Computed values

Compound, Symmetry, System, Functional, Remark, Principal ¹³C hyperfine value (smallest in size) [MHz], Principal ¹³C hyperfine value (middle in size) [MHz], Principal ¹³C hyperfine value (largest in size) [MHz], Core-polarization part of the isotropic ¹³C hyperfine coupling [MHz]
4H-SiC, P63mc, "Sc on Si's site next to interstitial O, 4H polytype, charge +1, spin 1, on the quasi-cubic site of Si, about C1 symmetry, nucleus: C with 3 Si at 1.82 to 1.85 Å and 1 Sc at 2.08 Å, 3.58 Å from the atom with the most spin", HSE, the ground state is unsure, -1.26, -1.47, 15.1, -6.25